- zircon-type HfSiO4, F on the O site complexed with N on the O site, ground-state structure at each charge state q: HSE06 hybrid DFT (remark: not checked against measurements) change in defect formation energy at -1.5% volumetric strain under hydrostatic deformation, charge state 0 67 meV, change in defect formation energy at +1.5% volumetric strain under hydrostatic deformation, charge state 0 -68 meV, formation energy at -2% (001) biaxial strain relative to the unstrained crystal, q = 0 93 meV, formation energy at +2% (001) biaxial strain relative to the unstrained crystal, q = 0 -99 meV, formation enthalpy change of the defect in charge state 0 with uniaxial loading along [100] to -1% strain, preferred orientation -5 meV, formation enthalpy change of the defect in charge state 0 with uniaxial loading along [100] to +1% strain, preferred orientation -52 meV
- Ru(0001) surface with a (2×2) overlayer of O in hcp hollows at 0.25 ML coverage, band of the skeletal bend at W bonded to five F and O (mixed with the Ru-F stretch of F bonded to Ru and W; one mode per cell) at the reacting site after the step WF6 → WF5* + F*, computational cell 1.0 nm² in area: DFT (PBEsol) (remark: such values missed their lab check in r2SCAN+rVV10; the product may have lower forms) ν̃_harm 344 cm⁻¹
- Al3Pd2 (P-3m1), freestanding 0.52-nm-thick (0001)-oriented thin film, 5 atomic layers thick, terminated on each side by Al 1.02 Å above the next Pd plane before relaxation, current in the [11-20] direction at 300 K: PBEsol + non-self-consistent spin-orbit coupling on rescaled r²SCAN geometries (remark: not checked against measurements) ballistic conductance per width G/W at -0.2 eV relative to the Fermi level 5.66 G₀/nm, ballistic conductance per width G/W at -0.1 eV relative to the Fermi level 5.31 G₀/nm, ballistic conductance per width G/W at +0.1 eV relative to the Fermi level 3.99 G₀/nm, ballistic conductance per width G/W at +0.2 eV relative to the Fermi level 3.53 G₀/nm
- amorphous Ga-Zn oxide (Ga:Zn = 2:1), Zn atom (neighbours O at 1.87, 1.94 and 2.01 Å; H at 1.63 Å; nearest metal Ga at 3.00 Å; 1.63 Å from the defect) at interstitial H (charge -1; as H on metal; nearest metals Zn at 1.6 Å, Zn at 1.7 Å, Zn at 2.8 Å, Ga at 3.0 Å and Zn at 3.1 Å): HSE06 on r²SCAN geometries (remark: such values missed their lab check; a learned potential made the glass; usually not the lowest form at this charge) nuclear quadrupole coupling constant C_Q of ⁶⁷Zn -14.5 MHz, quadrupole asymmetry parameter η 0.80
- AlN, Ga on the Al site complexed with a vacant N site, charge -2, spin 1/2, about Cs symmetry, nucleus: N with 4 Al at 1.86 to 1.94 Å, 3.55 Å from the atom with the most spin, mean of 2 alike: HSE06 hybrid DFT l = 1 component of the spin population in the atom's PAW sphere 0.029 electrons
- h-BN, N-on-B antisite complexed with a vacant B site, experimental lattice parameters, charge state 0, Cs symmetry: DFT (PBEsol) minimum N-N bond distance at the defect site 1.242 angstrom
- solid Ni(C8H16N3S2)2 (C8H16N3S2 has SMILES CCN(CC)C([S-])=NC(=S)N(C)C), 2 formula units per primitive cell of the P21/c molecular crystal: rev-vdW-DF2 (remark: this method missed its lab check on differences between like compounds; probably too high, as the crystal has no thermal expansion or disorder; a very soft mode may overstate the entropy and pressure) entropy change from crystal to vapour at 298 K and a pressure of 1 bar 321 J/(mol K)
- Ta substitution for Al at the coincidence-lattice interface between NiAl(110) and O-terminated α-quartz SiO2(0001), substituting for Al 0.9 Å from the interface plane, one solute atom per 1.74 nm², matched at 15:8 surface cells, rotated by 30°, SiO2 strained by 2.9% and 0.8%: r2SCAN meta-GGA (remark: not checked against measurements; an idealized interface, with no sites tried inside the SiO2; the partner has distorted) ΔE_seg from a substitutional site in bulk NiAl (negative = attractive) -0.86 eV
- 4H-SiC (P63mc), interstitial Rh atom, 4H polytype, charge +3, atom: Rh with 6 C at 2.16 to 2.20 Å and 6 Si at 2.18 to 2.67 Å, part of the defect: HSE06 ΔSCF on r²SCAN geometries (remark: such values missed their lab check, which had only other elements) Rh 3d BE shift referenced to the Rh_i defect with charge -1 4.82 eV
- clean wz-ZnO(10-10) surface, ordered monolayer of the thiol C12H10S (R-SH → RS* + H*, R = biphenyl-4-yl, H* on a surface anion), coverage 3.98 molecules nm⁻², 2 per surface cell: BEEF-vdW on rev-vdW-DF2 geometries (remark: not checked against measurements) ΔE_rxn per molecule (vs uncoated surface + gas, negative if favourable) -2.16 eV
- process NH2OH + SiH2(OH)(SbH2) → SiH2(OH)(ONH2) + SbH3 in the aqueous phase, non-ionized species at 1 mol·L⁻¹ in pure water, solvent not modeled explicitly: PBE0-D3(BJ)/SMD//B3LYP-D4 (remark: checked against only a few measurements) ΔG_rxn at 25 °C -56.2 kJ/mol
- Al7BN8 (Cm), Gd on B's site, an ordered alloy, with the pure elements as reservoirs: r²SCAN with HSE06 band edges (remark: not converged with the cell's size; the guest's 4f shell is frozen; not checked against measurements) ΔH_f (E_F = E_VBM + E_g/2) -1.80 eV, lowest-formation-energy charge state at midgap 0.00 e